Calculated properties

r2SCAN gives Al5AgCu4 in P4/mmm (remark: doubtful: the cell's symmetry or starting geometry may have kept it from a lower structure) a lattice parameter a of 2.817 Å, a cell length c of 17.31 Å, a minimum first-shell distance around Cu of 2.570 Å and a d_max from Cu to its first coordination shell of 2.817 Å.
vdW-DF3-opt1 predicts that Ba2H3Br in P-3m1 (remark: doubtful) has a direction-averaged hole mass m_h (harmonic mean) of 0.358 m₀.
PBEsol predicts that Au4Cu2Li3 in C2/m has a DOS near E_F (about ±0.2 eV) of 0.250 states/eV per atom.
PBEsol gives InGa6P3As4 in R3m (+3% biaxial strain in the (0001) plane, other dimensions held) an energy relative to the unstrained structure of 20.20 meV per atom and a mean biaxial stress (tension positive) of 4.652 GPa.